Calculations on C in an interstitial position adjacent to a substitutional Sn impurity (C_i–Sn_Si) in silicon-I (charge -1, spin 1/2, about Cs symmetry, nucleus: Si with 1 C at 1.76 Å and 2 Si at 2.29 Å, with the most spin) with PBEsol on HSE06 geometries (remark: probably depends on the cell's size) yield a net spin on the atom (in its Voronoi cell) of 0.207 electrons.